DFT results

Formula	Case	Functional	Internuclear distance of the scissile Sn–O bond to the leaving group [Å]
second intermediate in the aqueous cleavage of the Sn-O bond of Sn(OH)3-OGa(OH)2(H2O) (a cluster model of an oxide of In, Ga, Zn or Sn, such as IGZO or ITO) by oxalic acid	3 further explicit waters, etchant at 1 mol/L, a path on which the metal first binds the new group; at this point: with the bond whole and a new group other than water on the metal	B3LYP-D4/C-PCM	2.116